Compound  Space group  Case  Theory  Result
hetaerolite (zinc manganite)  -  at 600 K  r2SCAN+U  phonon frequency at 50% of cumulative κ$_{lat}$ (grain size 100 nm) 91 1/cm; phonon frequency at 90% of cumulative κ$_{lat}$ (grain size 100 nm) 350 1/cm
Pr$_3$Au$_3$Bi$_4$  No. 220  at 300 K  r2SCAN+rVV10  size of cubic forces relative to harmonic forces in per cent for classical thermal motion 20; percentage share of four-phonon interactions in the scattering of heat-conducting phonons 4; wave-like tunneling share of κ$_L$ in percent 9